Calculated properties

## single Mo adatom on Ru(0001) with Ni in a quarter of its top layer
r²SCAN+rVV10 results
remark: the added element's arrangement is assumed
d_TS(ad–Ru), shortest, lowest-barrier hop: 2.19 Å
vertical distance above the clean surface's outermost atom at the saddle of the minimum-barrier hop: 1.56 Å
atoms-in-molecules (AIM) charge at the saddle point of the minimum-barrier hop: 0.52 e
absolute Hirshfeld spin moment of the adatom at the saddle point of the easiest hop: 0.00 μ_B